Q: What does r²SCAN give for aluminium (Al) (Fm$\bar{3}$m, #225) (uniaxial tension along [111] superimposed on a constant hydrostatic tensile stress of 2 GPa, other stress components relaxed, stress and strain relative to the hydrostatic state) (remark: past the first instability in r2SCAN)?
A: The lateral strain in the [1$\bar{1}$0] direction at 17.5% elongation is -2.7 %, the lateral strain in the [1$\bar{1}$0] direction at 20% elongation is -2.9 %, the lateral strain in the [1$\bar{1}$0] direction at 22.5% elongation is -3.1 %, the lateral strain in the [1$\bar{1}$0] direction at 25% elongation is -3.2 % and the lateral strain in the [1$\bar{1}$0] direction at 27.5% elongation is -3.3 %.

Q: What does r²SCAN give for H trapped at a vacancy of V in V2AlC (P63/mmc) (H next to 3 V, one Al atom moved from its own site to a site of V) (remark: not checked against measurements)?
A: The interstitial H–vacancy binding energy without zero-point correction (positive = attractive) is 0.64 eV and the E$_{bind}$(H_i–vacancy) incl. ZPE (attraction positive) is 0.61 eV.